Relaxed structures from a DFT study of these cases:
- Zn on In's site with added H near the interface of amorphous HfO2 on amorphous In2O3
- Zn on In's site near the interface of amorphous HfO2 on amorphous In2O3

They can include metastable forms and reference structures, such as a clean host or a free molecule. Learned potentials proposed many of the starting structures, and made any amorphous part.

A periodic cell (HHf40In51O158Zn), relaxed in r2SCAN:
251
Lattice="11 0 0 0 11 0 0 0 26.2338" pbc="T T T"
O 10.891 9.503 0.019
Hf 7.72 8.176 0.203
O 5.855 9.496 0.237
Hf 5.497 5.527 0.277
O 9.525 7.172 0.264
O 10.989 4.591 0.397
In 9.851 0.249 0.613
O 1.085 0.845 0.562
In 1.775 5.736 0.621
O 3.841 6.518 0.569
O 7.746 0.875 0.737
O 2.723 3.703 0.988
O 2.806 9.683 1.126
In 5.743 0.366 1.376
In 0.771 2.927 1.396
In 4.362 8.34 1.473
O 3.789 1.287 1.584
O 6.478 7.289 1.69
O 8.652 9.343 1.684
O 9.918 2 1.863
In 10.679 8.357 1.917
In 7.943 2.867 2.012
O 5.563 4.644 2.051
O 1.451 7.281 2.123
In 2.133 0.164 2.45
O 6.106 2.048 2.625
In 4.19 3.089 2.677
O 1.006 4.779 2.886
O 8.28 4.739 2.957
O 0.18 10.225 3.074
O 5.607 10.153 3.186
O 1.376 1.971 3.275
In 7.441 9.107 3.333
In 6.538 5.913 3.4
O 4.218 7.514 3.437
In 10.146 5.367 3.623
In 2.341 6.456 3.803
O 9.958 7.487 3.761
In 10.298 1.415 3.878
O 8.257 1.973 4.064
O 3.488 4.5 4.167
In 6.341 0.928 4.537
O 2.654 10.556 4.498
O 4.345 1.959 4.621
O 7.101 7.527 4.561
O 10.414 3.422 4.738
In 1.554 3.616 4.651
In 4.195 9.032 4.896
O 7.866 10.391 4.92
In 0.769 9.599 5.041
O 6.413 4.923 5.328
O 2.218 8.053 5.321
In 8.317 3.538 5.506
O 1.238 5.596 5.556
O 10.711 0.499 5.686
O 9.189 5.495 5.663
In 8.924 7.535 5.703
In 4.776 3.669 5.788
In 3.195 0.861 6.131
O 6.694 2.347 6.193
O 5.057 10.629 6.156
O 1.845 2.574 6.429
O 10.324 8.924 6.47
In 8.98 10.612 6.636
O 4.605 7.87 6.719
In 10.725 4.981 7.026
In 6.051 6.286 6.954
In 2.616 6.712 7.009
O 4.189 5.179 7.195
O 7.474 7.88 7.219
O 4.216 2.329 7.444
O 9.602 3.139 7.424
In 0.34 1.629 7.525
O 1.891 10.9 7.603
In 6.026 1.389 7.893
In 5.704 9.352 7.869
O 7.422 10.799 8.041
O 1.561 5.034 8.13
O 10.012 6.495 8.293
O 10.152 0.152 8.367
In 2.96 3.606 8.526
O 7.188 5.272 8.566
O 1.66 7.697 8.555
In 0.384 9.304 8.566
O 4.729 0.039 9.054
In 8.198 7.262 9.134
O 1.504 2.166 9.354
In 8.687 3.56 9.359
O 6.095 8.166 9.513
In 2.673 0.354 9.615
O 6.642 2.466 9.581
In 0.663 6.096 9.698
O 9.581 8.925 9.684
O 10.47 4.365 9.955
In 8.762 10.911 9.992
O 4.041 4.122 10.182
In 6.014 4.555 10.16
H 6.549 9.479 10.269
O 1.376 9.967 10.423
O 9.345 1.874 10.64
O 6.835 10.302 10.775
In 5.547 1.023 10.891
In 0.356 2.882 11.107
O 8.087 7.229 11.191
O 3.426 7.292 11.229
O 7.813 4.29 11.292
Zn 5.339 7.798 11.283
O 3.563 1.152 11.377
O 0.443 7.133 11.457
O 1.636 4.672 11.562
O 5.693 5.89 11.739
In 9.72 8.302 11.822
In 1.986 8.587 11.867
In 3.615 5.334 11.976
O 9.053 10.316 12.069
O 6.729 1.231 12.529
In 8.283 2.639 12.457
In 7.63 5.943 12.731
O 0.923 1.591 12.783
O 10.214 3.699 12.891
In 0.2 5.524 12.954
In 2.981 2.248 13.087
O 4.456 3.66 13.128
O 5.816 8.673 13.053
In 7.17 10.256 13.186
O 0.256 9.049 13.298
O 9.506 6.834 13.474
O 3.152 9.044 13.541
In 10.387 10.929 13.502
O 9.256 1.603 14.045
O 7.214 3.523 14.202
O 1.609 3.934 14.245
O 3.983 6.072 14.153
O 3.639 1.005 14.613
Hf 0.124 2.667 14.612
O 6.665 6.074 14.567
O 8.819 9.399 14.633
Hf 4.59 8.083 14.654
Hf 5.399 4.33 14.801
O 0.791 6.427 14.761
In 2.256 10.407 14.802
O 6.894 0.358 15.14
Hf 10.452 8.009 15.132
O 0.524 0.553 15.185
Hf 2.452 5.524 15.531
Hf 7.938 2.215 15.635
O 9.686 3.652 15.672
O 1.214 8.829 15.726
O 6.268 8.481 15.758
O 3.604 3.863 15.936
O 3.893 9.747 16.066
Hf 4.929 0.62 16.19
O 5.905 2.609 16.27
O 9.211 6.538 16.275
O 3.389 7.197 16.32
Hf 7.151 6.849 16.45
Hf 8.075 10.067 16.471
O 9.146 0.822 16.595
O 0.897 2.477 16.619
O 5.715 5.364 16.708
O 10.027 9.317 16.885
Hf 9.395 4.747 17.306
Hf 0.111 0.783 17.403
O 1.775 5.081 17.388
Hf 2.313 8.533 17.372
O 8.047 3.233 17.5
O 6.26 10.727 17.481
O 3.667 1.171 17.628
Hf 2.584 3.135 17.648
O 7.804 8.373 17.767
O 1.527 10.416 17.879
Hf 6.247 3.992 18.007
O 0.695 7.498 18.14
O 7.651 5.624 18.257
O 4.41 3.444 18.563
O 10.627 4.469 18.794
Hf 9.941 8.619 18.811
O 8.502 10.371 18.814
O 10.089 1.57 19.037
O 1.507 1.677 18.959
Hf 6.585 9.675 19.12
O 3.183 9.037 19.211
Hf 2.934 0.154 19.37
Hf 1.232 5.838 19.373
O 5.841 7.84 19.397
O 2.14 3.896 19.643
O 3.178 6.257 19.604
O 9.081 7.184 19.895
O 4.973 10.724 19.905
Hf 0.251 2.936 20.132
O 6.141 4.473 20.092
Hf 7.155 6.404 20.218
O 10.524 9.896 20.245
Hf 8.954 0.597 20.416
Hf 4.097 3.674 20.527
Hf 4.044 7.67 20.535
O 7.216 1.793 20.583
O 0.532 7.416 20.667
O 3.677 1.704 20.786
O 7.197 10.237 21.052
O 0.302 4.915 21.194
O 1.948 10.743 21.214
O 9.593 2.49 21.335
O 8.44 5.135 21.297
Hf 5.632 0.774 21.526
O 5.499 6.649 21.55
Hf 0.865 9.097 21.737
Hf 7.463 3.481 21.82
Hf 9.914 6.531 21.837
O 1.1 2.466 21.995
O 3.209 4.725 21.991
O 7.821 7.598 21.981
O 5.386 2.85 22.147
O 2.803 8.043 22.076
O 9.343 0.117 22.361
O 10.028 8.524 22.643
O 4.274 10.917 22.724
Hf 2.487 1.057 22.818
Hf 8.06 9.556 22.874
Hf 1.327 4.445 23.029
O 6.489 4.763 23.217
O 0.622 6.444 23.249
Hf 10.249 1.779 23.272
Hf 6.556 6.778 23.398
O 6.8 0.304 23.506
O 8.223 2.749 23.493
Hf 4.46 4.392 23.609
O 6.189 8.809 23.652
O 0.829 0.586 23.814
O 3.007 2.817 23.817
O 1.174 9.026 23.83
O 9.159 6.292 23.891
O 10.757 3.649 24.004
Hf 2.655 7.303 24.037
O 4.624 6.41 24.059
O 2.517 5.231 24.503
Hf 5.053 10.297 24.53
Hf 10.485 7.871 24.689
O 8.604 9.03 24.8
O 3.156 0.42 24.864
O 3.549 8.911 24.917
O 9.379 1.102 25.003
Hf 7.455 1.758 25.087
In 9.402 4.751 25.314
O 4.974 3.883 25.513
O 6.909 6.557 25.467
O 5.501 1.137 25.567
O 1.295 7.384 25.62
Hf 1.806 10.078 25.564
In 3.543 2.241 25.871
O 7.872 3.566 26.156

A periodic cell (HHf40In51O158Zn, charge +1, net moment 1 μB), relaxed in r2SCAN:
251
Lattice="11 0 0 0 11 0 0 0 26.2338" pbc="T T T"
O 10.892 9.504 0.014
Hf 7.73 8.179 0.187
O 5.858 9.489 0.248
Hf 5.548 5.488 0.282
O 9.531 7.164 0.251
O 10.998 4.592 0.413
In 9.851 0.25 0.611
O 1.088 0.837 0.576
In 1.805 5.721 0.556
O 3.886 6.477 0.566
O 7.744 0.891 0.743
O 2.732 3.693 0.997
O 2.804 9.663 1.131
In 5.745 0.36 1.381
In 0.778 2.923 1.412
In 4.364 8.318 1.433
O 3.793 1.274 1.591
O 6.533 7.276 1.702
O 8.667 9.352 1.666
O 9.928 1.995 1.881
In 10.694 8.336 1.893
In 7.95 2.848 2.028
O 5.6 4.614 2.061
O 1.452 7.23 2.099
In 2.138 0.145 2.455
O 6.115 2.029 2.651
In 4.204 3.069 2.681
O 1.014 4.742 2.919
O 8.275 4.669 3.117
O 0.198 10.185 3.083
O 5.615 10.149 3.202
O 1.379 1.945 3.296
In 7.439 9.085 3.294
In 6.517 5.911 3.411
O 4.245 7.489 3.405
In 10.176 5.354 3.659
O 9.931 7.462 3.728
In 2.371 6.421 3.767
In 10.314 1.39 3.895
O 8.279 1.915 4.078
O 3.51 4.49 4.168
In 6.362 0.895 4.546
O 2.666 10.53 4.509
O 4.345 1.945 4.629
O 7.055 7.537 4.567
In 1.581 3.588 4.661
O 10.427 3.407 4.789
In 4.224 9.014 4.864
O 7.886 10.32 4.928
In 0.784 9.554 5.04
O 6.425 4.93 5.346
O 2.243 8.015 5.285
In 8.313 3.566 5.441
O 1.259 5.567 5.573
In 8.887 7.551 5.638
O 10.73 0.451 5.698
O 9.236 5.52 5.748
In 4.801 3.652 5.787
In 3.205 0.84 6.128
O 6.71 2.355 6.18
O 5.078 10.62 6.152
O 1.852 2.563 6.455
O 10.339 8.852 6.489
In 8.998 10.562 6.639
O 4.619 7.861 6.705
In 10.781 4.91 7.04
In 6.059 6.28 6.967
In 2.638 6.686 6.972
O 4.204 5.159 7.2
O 7.519 7.84 7.246
O 4.235 2.303 7.439
In 0.334 1.606 7.524
O 9.622 3.118 7.452
O 1.902 10.891 7.62
In 6.05 1.374 7.871
In 5.696 9.35 7.861
O 7.437 10.781 8.039
O 1.59 5.009 8.152
O 10.162 0.12 8.376
In 2.98 3.565 8.51
O 1.62 7.654 8.499
O 7.178 5.276 8.597
O 10.027 6.27 8.557
In 0.405 9.304 8.583
O 4.739 0.03 9.04
In 8.127 7.263 9.201
In 8.647 3.569 9.334
O 1.479 2.169 9.367
O 6.048 8.149 9.504
In 2.678 0.348 9.616
O 6.64 2.464 9.566
O 9.577 8.876 9.661
In 0.927 6.07 9.816
O 10.416 4.487 9.922
In 8.776 10.902 9.985
O 4.013 4.106 10.195
In 5.984 4.542 10.174
H 6.544 9.468 10.267
O 1.395 9.943 10.42
O 9.363 1.913 10.607
O 6.847 10.286 10.763
In 5.562 1.006 10.865
In 0.335 2.891 11.092
O 3.348 7.252 11.183
O 8.017 7.296 11.246
O 7.796 4.309 11.283
Zn 5.282 7.795 11.279
O 3.583 1.125 11.36
O 1.603 4.698 11.502
O 0.436 7.142 11.492
O 5.664 5.897 11.736
In 9.713 8.301 11.826
In 1.97 8.597 11.91
In 3.606 5.322 12.009
O 9.067 10.331 12.044
In 8.272 2.658 12.444
O 6.741 1.23 12.504
In 7.597 5.954 12.75
O 0.949 1.634 12.773
O 10.209 3.708 12.828
In 0.175 5.535 12.985
O 5.783 8.685 13.032
In 3.001 2.211 13.061
O 4.439 3.654 13.13
In 7.157 10.251 13.171
O 0.24 9.054 13.31
O 9.481 6.834 13.479
O 3.152 9.041 13.551
In 10.324 10.904 13.569
O 9.259 1.634 14.027
O 3.954 6.08 14.14
O 7.207 3.554 14.19
O 1.57 4.005 14.215
O 3.643 1.001 14.606
Hf 0.135 2.678 14.593
O 6.605 6.11 14.57
O 8.814 9.44 14.607
Hf 4.599 8.088 14.665
Hf 5.382 4.337 14.814
O 0.77 6.454 14.782
In 2.256 10.414 14.81
O 6.89 0.376 15.126
Hf 10.444 8.018 15.144
O 0.527 0.571 15.173
Hf 2.436 5.543 15.536
Hf 7.935 2.23 15.621
O 9.689 3.672 15.643
O 6.294 8.512 15.74
O 1.207 8.848 15.73
O 3.583 3.875 15.922
O 3.9 9.753 16.064
Hf 4.929 0.631 16.191
O 5.899 2.625 16.256
O 9.184 6.545 16.263
O 3.391 7.21 16.317
Hf 7.141 6.862 16.465
Hf 8.057 10.079 16.469
O 9.146 0.832 16.575
O 0.9 2.498 16.595
O 5.708 5.367 16.715
O 9.999 9.301 16.867
Hf 9.395 4.754 17.292
Hf 0.11 0.814 17.402
O 1.768 5.095 17.389
Hf 2.306 8.545 17.374
O 8.05 3.241 17.48
O 6.26 10.747 17.48
O 3.66 1.185 17.621
Hf 2.579 3.151 17.65
O 7.786 8.384 17.771
O 1.51 10.431 17.874
Hf 6.251 3.997 18.012
O 0.687 7.511 18.131
O 7.652 5.628 18.255
O 4.406 3.461 18.555
O 10.621 4.481 18.787
Hf 9.936 8.634 18.811
O 8.501 10.385 18.804
O 1.498 1.699 18.944
O 10.081 1.589 19.032
Hf 6.581 9.69 19.123
O 3.175 9.057 19.204
Hf 2.928 0.171 19.368
Hf 1.223 5.852 19.372
O 5.835 7.855 19.388
O 2.135 3.911 19.644
O 3.169 6.274 19.593
O 9.075 7.202 19.892
O 4.967 10.738 19.901
Hf 0.242 2.954 20.134
O 6.138 4.484 20.089
Hf 7.152 6.417 20.214
O 10.517 9.914 20.242
Hf 8.95 0.611 20.415
Hf 4.091 3.691 20.523
Hf 4.04 7.686 20.522
O 7.211 1.808 20.581
O 0.525 7.432 20.658
O 3.675 1.72 20.776
O 7.196 10.252 21.05
O 0.294 4.927 21.193
O 1.941 10.765 21.208
O 9.585 2.504 21.337
O 8.433 5.149 21.294
Hf 5.624 0.792 21.521
O 5.494 6.661 21.535
Hf 0.862 9.113 21.728
Hf 7.46 3.495 21.823
Hf 9.91 6.543 21.835
O 1.095 2.481 21.995
O 3.202 4.737 21.994
O 7.815 7.611 21.98
O 5.378 2.865 22.146
O 2.801 8.067 22.059
O 9.338 0.133 22.361
O 10.028 8.537 22.636
O 4.271 10.933 22.725
Hf 2.477 1.068 22.821
Hf 8.06 9.57 22.872
Hf 1.322 4.455 23.029
O 6.483 4.776 23.217
O 0.636 6.462 23.238
Hf 10.242 1.794 23.276
Hf 6.535 6.794 23.385
O 6.799 0.321 23.513
O 8.217 2.771 23.503
Hf 4.456 4.397 23.607
O 6.191 8.824 23.656
O 0.82 0.605 23.818
O 3.002 2.825 23.82
O 1.178 9.045 23.817
O 9.179 6.3 23.888
O 10.756 3.665 24.009
O 4.606 6.421 24.023
Hf 2.656 7.317 24.012
O 2.507 5.24 24.518
Hf 5.052 10.311 24.524
Hf 10.492 7.882 24.675
O 8.615 9.043 24.795
O 3.15 0.42 24.866
O 3.556 8.911 24.917
O 9.371 1.124 25.012
Hf 7.448 1.776 25.092
In 9.411 4.769 25.327
O 4.981 3.874 25.506
O 6.904 6.569 25.454
O 5.499 1.136 25.578
O 1.309 7.41 25.611
Hf 1.809 10.07 25.568
In 3.54 2.235 25.872
O 7.861 3.602 26.185

A periodic cell (HHf40In51O158Zn, charge +2), relaxed in r2SCAN:
251
Lattice="11 0 0 0 11 0 0 0 26.2338" pbc="T T T"
O 10.891 9.507 0.028
Hf 7.719 8.188 0.205
O 5.861 9.502 0.243
Hf 5.531 5.523 0.294
O 9.523 7.171 0.263
O 10.995 4.59 0.42
In 9.839 0.251 0.608
O 1.09 0.836 0.572
In 1.807 5.71 0.573
O 3.865 6.513 0.562
O 7.745 0.894 0.733
O 2.727 3.7 0.996
O 2.788 9.649 1.162
In 5.752 0.37 1.379
In 0.776 2.91 1.388
In 4.385 8.337 1.465
O 3.793 1.28 1.587
O 6.496 7.279 1.692
O 8.659 9.357 1.681
O 9.926 1.994 1.868
In 10.68 8.362 1.917
In 7.951 2.864 2.019
O 5.568 4.636 2.065
O 1.436 7.228 2.119
In 2.145 0.162 2.468
O 6.114 2.043 2.638
In 4.197 3.079 2.686
O 1.012 4.795 2.911
O 8.269 4.712 3.029
O 0.198 10.21 3.088
O 5.611 10.145 3.184
O 1.384 1.977 3.278
In 7.447 9.105 3.324
In 6.522 5.916 3.413
O 4.232 7.501 3.429
In 10.145 5.371 3.628
O 9.947 7.485 3.746
In 2.37 6.442 3.81
In 10.31 1.401 3.879
O 8.275 1.952 4.067
O 3.494 4.495 4.176
In 6.352 0.916 4.534
O 2.669 10.544 4.503
O 4.346 1.955 4.622
O 7.085 7.536 4.565
O 10.427 3.424 4.737
In 1.566 3.61 4.665
In 4.216 9.023 4.887
O 7.879 10.371 4.924
In 0.788 9.589 5.057
O 6.416 4.927 5.337
O 2.236 8.039 5.323
In 8.316 3.555 5.471
O 1.259 5.586 5.576
O 10.724 0.486 5.689
O 9.208 5.507 5.688
In 8.912 7.546 5.677
In 4.789 3.66 5.793
In 3.205 0.852 6.123
O 5.082 10.627 6.145
O 6.702 2.355 6.175
O 1.853 2.57 6.444
O 10.336 8.897 6.484
In 8.994 10.599 6.635
O 4.616 7.86 6.718
In 10.743 4.968 7.029
In 6.061 6.278 6.958
In 2.634 6.692 7.01
O 4.202 5.163 7.216
O 7.492 7.864 7.229
O 4.227 2.309 7.442
O 9.617 3.133 7.423
In 0.339 1.615 7.522
O 1.895 10.875 7.582
In 5.725 9.339 7.849
In 6.041 1.361 7.85
O 7.44 10.781 8.043
O 1.565 5.015 8.146
O 10.161 0.132 8.372
O 10.043 6.449 8.37
In 2.958 3.574 8.509
O 7.203 5.263 8.572
O 1.653 7.66 8.569
In 0.379 9.283 8.562
O 4.745 0.009 9.017
In 8.197 7.248 9.147
In 8.671 3.53 9.34
O 1.501 2.143 9.357
O 6.649 2.452 9.543
O 6.096 8.148 9.504
In 2.684 0.324 9.573
O 9.583 8.9 9.695
In 0.716 6.043 9.753
O 10.442 4.355 9.966
In 8.778 10.89 9.996
In 5.993 4.523 10.123
O 4.024 4.075 10.19
H 6.558 9.453 10.256
O 1.377 9.953 10.395
O 9.342 1.861 10.639
In 5.57 0.995 10.829
O 6.843 10.272 10.769
In 0.35 2.852 11.102
O 8.056 7.239 11.205
O 3.418 7.298 11.213
Zn 5.329 7.777 11.247
O 3.593 1.069 11.336
O 7.777 4.264 11.289
O 1.613 4.691 11.521
O 0.441 7.125 11.479
O 5.662 5.881 11.695
In 9.71 8.291 11.831
In 1.946 8.601 11.858
In 3.599 5.303 11.967
O 9.032 10.304 12.088
In 8.276 2.614 12.45
O 6.701 1.226 12.504
In 7.62 5.907 12.702
O 0.984 1.633 12.792
O 10.2 3.687 12.87
In 3.038 2.165 13.015
In 0.201 5.511 12.978
O 5.757 8.667 13.016
O 4.434 3.641 13.117
In 7.124 10.254 13.16
O 0.239 9.032 13.311
O 9.485 6.799 13.47
O 3.099 9.049 13.529
In 10.283 10.846 13.634
O 9.26 1.6 14.046
O 3.926 6.072 14.113
O 7.208 3.467 14.213
O 1.543 4.03 14.24
O 6.617 6.013 14.509
O 3.665 0.975 14.59
Hf 0.138 2.666 14.584
Hf 4.498 8.059 14.617
O 8.826 9.39 14.639
Hf 5.388 4.264 14.799
O 0.789 6.467 14.787
In 2.228 10.431 14.78
O 6.908 0.33 15.123
O 0.522 0.573 15.195
Hf 10.41 7.945 15.151
Hf 2.437 5.506 15.527
Hf 7.949 2.185 15.645
O 6.255 8.446 15.596
O 9.681 3.6 15.689
O 1.129 8.909 15.774
O 3.589 3.838 15.913
O 3.853 9.738 16.072
Hf 4.926 0.626 16.195
O 9.142 6.452 16.213
O 5.894 2.58 16.262
O 3.368 7.211 16.285
Hf 7.12 6.788 16.381
Hf 8.062 10.045 16.476
O 9.182 0.758 16.604
O 0.936 2.513 16.593
O 5.697 5.324 16.684
O 9.892 9.019 16.941
Hf 9.374 4.72 17.31
Hf 0.131 0.871 17.434
O 1.818 5.082 17.402
Hf 2.357 8.584 17.36
O 8.034 3.2 17.513
O 6.282 10.777 17.481
O 3.617 1.132 17.609
O 7.519 8.385 17.634
Hf 2.6 3.142 17.658
Hf 6.251 3.984 18.023
O 1.363 10.37 18.001
O 0.801 7.479 18.121
O 7.635 5.628 18.238
O 4.428 3.4 18.569
O 10.642 4.496 18.778
O 8.558 10.264 18.826
O 10.07 1.614 19.034
O 1.505 1.709 18.96
Hf 10.191 8.645 18.966
Hf 6.587 9.702 19.13
O 3.211 9.069 19.187
Hf 2.932 0.176 19.409
Hf 1.273 5.845 19.357
O 5.835 7.888 19.445
O 2.156 3.913 19.649
O 3.21 6.271 19.624
O 9.052 7.298 19.836
O 4.979 10.761 19.909
Hf 0.246 2.976 20.143
O 6.137 4.506 20.085
Hf 7.156 6.439 20.211
Hf 8.959 0.601 20.424
O 10.559 10.02 20.37
Hf 4.106 3.699 20.535
O 7.223 1.824 20.579
O 0.476 7.541 20.592
Hf 4.046 7.703 20.553
O 3.673 1.728 20.796
O 7.208 10.273 21.053
O 0.316 4.979 21.173
O 1.986 10.761 21.237
O 9.597 2.52 21.336
O 8.461 5.175 21.259
Hf 5.644 0.807 21.537
O 5.502 6.671 21.546
Hf 7.482 3.514 21.812
Hf 9.907 6.584 21.842
Hf 0.89 9.151 21.811
O 1.108 2.515 21.995
O 3.214 4.748 21.999
O 7.834 7.614 21.98
O 5.395 2.881 22.142
O 2.788 8.074 22.081
O 9.3 0.176 22.386
O 10.028 8.567 22.666
O 4.28 10.952 22.735
Hf 2.497 1.099 22.832
Hf 8.058 9.593 22.889
Hf 1.329 4.487 23.02
O 6.499 4.797 23.198
O 0.645 6.505 23.204
Hf 10.248 1.819 23.279
Hf 6.549 6.81 23.397
O 6.798 0.334 23.515
O 8.221 2.79 23.496
Hf 4.472 4.415 23.61
O 6.186 8.84 23.641
O 0.821 0.605 23.781
O 3.024 2.843 23.827
O 9.19 6.313 23.886
O 1.183 9.053 23.871
O 10.762 3.697 24.001
O 4.616 6.436 24.035
Hf 2.661 7.328 24.05
O 2.507 5.255 24.514
Hf 5.053 10.323 24.532
Hf 10.484 7.897 24.703
O 8.602 9.055 24.812
O 3.148 0.438 24.875
O 3.557 8.928 24.94
O 9.386 1.154 25.016
Hf 7.455 1.794 25.09
In 9.408 4.782 25.333
O 4.99 3.901 25.509
O 6.912 6.575 25.456
O 5.503 1.153 25.575
O 1.29 7.379 25.626
Hf 1.818 10.095 25.602
In 3.564 2.256 25.875
O 7.866 3.605 26.174

A periodic cell (HHf40In51O158Zn, charge +3, net moment 1 μB), relaxed in r2SCAN:
251
Lattice="11 0 0 0 11 0 0 0 26.2338" pbc="T T T"
O 10.873 9.481 0.022
Hf 7.709 8.147 0.212
Hf 5.545 5.492 0.318
O 9.515 7.172 0.308
O 5.835 9.485 0.254
O 10.969 4.548 0.446
In 1.825 5.626 0.512
In 9.788 0.203 0.607
O 1.073 0.789 0.551
O 3.859 6.457 0.577
O 7.722 0.873 0.719
O 2.703 3.647 0.979
O 2.709 9.571 1.189
In 0.75 2.807 1.262
In 5.749 0.351 1.386
In 4.369 8.311 1.423
O 3.789 1.245 1.581
O 6.462 7.231 1.658
O 8.627 9.367 1.685
O 9.897 1.955 1.852
In 10.642 8.386 1.912
In 7.937 2.879 2.019
O 5.57 4.61 2.091
O 1.458 7.223 2.101
In 2.132 0.162 2.459
O 6.113 2.027 2.631
In 4.188 3.057 2.684
O 8.271 4.765 2.948
O 1.078 5.084 2.86
O 0.199 10.221 3.072
O 1.386 2.051 3.21
O 5.61 10.178 3.234
In 6.53 5.934 3.414
O 4.244 7.558 3.425
In 7.456 9.174 3.363
In 10.128 5.406 3.577
O 10.025 7.522 3.762
In 10.309 1.46 3.874
In 2.448 6.489 3.873
O 8.273 2.034 4.086
O 3.501 4.514 4.161
O 7.159 7.554 4.529
O 2.659 10.598 4.506
In 6.348 0.973 4.558
O 4.348 2 4.635
O 10.468 3.5 4.627
In 1.583 3.657 4.634
In 4.233 9.099 4.884
In 0.782 9.628 5.049
O 7.875 10.446 4.95
O 2.244 8.093 5.334
O 6.426 4.981 5.355
In 8.316 3.596 5.506
O 1.309 5.612 5.589
O 10.706 0.523 5.673
O 9.233 5.519 5.651
In 8.964 7.556 5.684
In 4.796 3.713 5.801
In 3.192 0.898 6.138
O 6.696 2.397 6.21
O 5.078 10.7 6.188
O 1.821 2.592 6.413
O 10.362 8.94 6.491
O 4.627 7.927 6.688
In 8.984 10.616 6.661
In 10.763 4.998 7.01
In 6.057 6.348 6.996
In 2.641 6.753 7.031
O 4.208 5.222 7.214
O 7.535 7.91 7.197
O 9.624 3.162 7.386
In 0.325 1.626 7.514
O 4.201 2.362 7.452
O 1.874 10.911 7.608
In 6.004 1.407 7.877
In 5.707 9.382 7.906
O 1.565 5.064 8.15
O 7.408 10.81 8.101
O 10.091 6.546 8.275
O 10.129 0.152 8.384
In 2.954 3.631 8.521
O 7.259 5.243 8.551
In 0.38 9.289 8.569
O 1.78 7.727 8.67
O 4.699 0.025 9.039
In 8.25 7.23 9.084
O 1.485 2.201 9.344
In 8.647 3.528 9.317
O 5.98 7.878 9.301
In 2.637 0.382 9.604
O 6.604 2.468 9.586
In 0.655 6.079 9.721
O 9.56 8.911 9.679
O 10.394 4.392 9.971
In 8.659 10.866 9.983
In 6 4.618 10.123
H 3.158 7.48 10.141
O 4.023 4.239 10.159
O 1.304 10.032 10.439
O 9.305 1.856 10.622
In 5.524 0.925 10.851
O 6.684 10.103 10.901
In 0.33 2.902 11.063
O 3.362 7.465 11.097
O 7.938 7.325 11.17
Zn 5.893 8.076 11.197
O 3.554 1.185 11.348
O 7.75 4.312 11.305
O 0.407 7.177 11.449
O 1.641 4.767 11.503
O 5.644 6.063 11.649
In 9.652 8.304 11.796
In 1.853 8.692 11.918
In 3.641 5.402 11.951
O 9.008 10.316 12.061
In 8.274 2.641 12.423
O 6.755 1.162 12.454
O 0.934 1.612 12.729
In 7.564 5.934 12.705
O 10.21 3.695 12.858
In 0.184 5.524 12.912
In 3.007 2.275 13.06
O 4.468 3.709 13.095
O 5.781 8.645 13.084
In 7.163 10.22 13.237
In 10.473 0.027 13.318
O 0.152 9.067 13.299
O 9.443 6.792 13.398
O 3.031 9.067 13.568
O 9.257 1.59 14.008
O 3.888 6.117 14.074
O 7.181 3.443 14.172
O 1.588 3.953 14.189
O 6.631 6.008 14.549
O 3.675 1.027 14.588
Hf 0.105 2.681 14.591
Hf 4.499 8.069 14.632
O 0.755 6.468 14.708
O 8.662 9.252 14.66
Hf 5.391 4.282 14.813
In 2.237 10.488 14.845
O 6.899 0.348 15.13
O 0.502 0.578 15.133
Hf 10.3 7.93 15.07
Hf 2.397 5.515 15.494
Hf 7.946 2.204 15.622
O 9.667 3.635 15.658
O 6.09 8.405 15.804
O 1.039 8.876 15.773
O 3.582 3.876 15.904
O 3.794 9.769 16.096
Hf 4.925 0.633 16.202
O 9.166 6.485 16.209
O 3.265 7.232 16.249
O 5.894 2.597 16.261
Hf 7.098 6.837 16.431
Hf 8.082 10.086 16.469
O 9.179 0.801 16.576
O 0.914 2.504 16.584
O 5.681 5.347 16.707
O 10.059 9.187 16.838
Hf 9.371 4.739 17.303
Hf 0.123 0.857 17.417
O 1.759 5.091 17.364
Hf 2.332 8.565 17.422
O 8.036 3.217 17.487
O 6.275 10.725 17.464
O 3.657 1.179 17.62
Hf 2.586 3.166 17.65
O 7.824 8.382 17.68
O 1.477 10.422 17.876
Hf 6.248 3.993 18.018
O 0.727 7.511 18.145
O 7.641 5.628 18.244
O 4.41 3.444 18.558
O 10.621 4.486 18.781
O 8.554 10.342 18.79
O 1.51 1.707 18.944
Hf 10.023 8.61 18.884
O 10.085 1.597 19.031
Hf 6.613 9.672 19.113
O 3.203 9.074 19.19
Hf 2.947 0.184 19.386
Hf 1.234 5.847 19.367
O 5.862 7.846 19.364
O 2.15 3.923 19.637
O 3.166 6.32 19.568
O 9.043 7.236 19.892
O 4.996 10.72 19.9
Hf 0.246 2.959 20.139
O 6.14 4.472 20.092
Hf 7.148 6.402 20.229
O 10.537 9.934 20.286
Hf 8.965 0.593 20.421
Hf 4.108 3.668 20.532
Hf 4.052 7.7 20.53
O 7.227 1.792 20.585
O 0.474 7.463 20.626
O 3.684 1.7 20.775
O 7.228 10.228 21.037
O 0.304 4.93 21.183
O 1.958 10.745 21.207
O 9.602 2.485 21.341
O 8.458 5.132 21.272
Hf 5.653 0.768 21.535
O 5.49 6.671 21.52
Hf 7.476 3.484 21.821
Hf 0.869 9.11 21.767
Hf 9.909 6.537 21.85
O 1.115 2.477 21.985
O 3.218 4.725 21.989
O 7.825 7.571 22.01
O 5.394 2.842 22.147
O 2.788 8.061 22.056
O 9.33 0.123 22.372
O 10.025 8.525 22.662
O 4.27 10.921 22.724
Hf 2.488 1.058 22.819
Hf 8.064 9.553 22.883
Hf 1.335 4.443 23.013
O 6.481 4.782 23.187
O 0.666 6.46 23.206
Hf 10.252 1.775 23.277
Hf 6.503 6.797 23.398
O 6.797 0.314 23.494
O 8.237 2.785 23.509
Hf 4.469 4.381 23.611
O 6.172 8.827 23.633
O 0.825 0.57 23.791
O 3.025 2.805 23.814
O 9.23 6.268 23.918
O 1.172 9.013 23.854
O 10.792 3.638 24.022
O 4.58 6.416 24.003
Hf 2.638 7.298 24.023
O 2.503 5.213 24.522
Hf 5.038 10.296 24.525
Hf 10.478 7.855 24.706
O 8.587 9.011 24.81
O 3.143 0.399 24.878
O 3.541 8.892 24.948
O 9.375 1.115 25.01
Hf 7.444 1.763 25.079
In 9.404 4.704 25.311
O 6.896 6.553 25.44
O 4.986 3.88 25.514
O 5.495 1.124 25.562
O 1.282 7.339 25.635
Hf 1.798 10.056 25.579
In 3.581 2.221 25.859
O 7.844 3.578 26.171
